Calculated properties

We ran r2SCAN+D3(BJ) on a neutral missing Sr atom (8-fold site) in Sr4HfO6 (space group R-3c) (44-atom cell) and found that its net spin moment of the cell is 2 μB and its largest spin moment on one atom is 0.464 μB.

We ran PET-OMat-S (machine-learned potential) on Se substituting for Sb in Al8PAs6Sb (space group Pmm2) (1 in 4) and found that its substitution energy is -1.21 eV.

When a (100) slab of CoPTe (space group Pmn21) (9.0 Å film) is calculated with HSE06 (remark: doubtful: it includes the strain energy of another functional's geometry), the surface energy is 1.19 J/m².

We ran r2SCAN+rVV10 on Cr2Co3Ir3 (space group Fmmm) (remark: doubtful) and found that its energy of formation is -0.08 eV per atom.